Formula; Symmetry; Method; Bulk modulus [GPa]
HoPd2Si2; I4/mmm; r²SCAN; 144